Computed values

## Cr2MnGe (Pmmn, #59)
r²SCAN results
largest atomic moment: 3.74 μB
magnetisation: 0.76 T
size of the spin polarisation at Fermi level: 12 %

## Ba2Sr2MnFeTa2O12 (C2/m, #12)
r²SCAN results
largest atomic moment: 3.94 μB
magnetisation: 0.00 T
lead of parallel spins over the best other order: -12 meV per magnetic atom

## MnVF7 (C2/m, #12)
r2SCAN+U results
remark: the magnetic order is undecided
largest atomic moment: 3.29 μB
magnetisation: 0.28 T
lead of parallel spins over the best other order: 0.0 meV per magnetic atom

## GeSb2Se7 (R-3m)
r2SCAN+rVV10 results
remark: the magnetic order is undecided
largest atomic moment: 0.23 μB
magnetisation: 0.00 T
size of the spin polarisation at Fermi level: 0.00 %
lead of parallel spins over the best other order: -2 meV per magnetic atom

## CsMn2SbBr2 (P222, #16)
r²SCAN results
largest atomic moment: 4.41 μB
magnetisation: 0.00 T
lead of parallel spins over the best other order: -211 meV per magnetic atom

## Li2CoSn5 (I-42d, #122)
r²SCAN results
largest atomic moment: 1.39 μB
magnetisation: 0.00 T
size of the spin polarisation at Fermi level: 0.00 %
lead of parallel spins over the best other order: -8 meV per magnetic atom

## Mg3V4(PO4)6 (P-1, #2)
r2SCAN+U results
largest atomic moment: 1.51 μB
magnetisation: 0.00 T
lead of parallel spins over the best other order: -10 meV per magnetic atom

## 4H-NbSe2
r2SCAN+rVV10 results
remark: the magnetic order is undecided
largest atomic moment: 0.55 μB
magnetisation: 0.15 T
size of the spin polarisation at Fermi level: 64 %
lead of parallel spins over the best other order: 2 meV per magnetic atom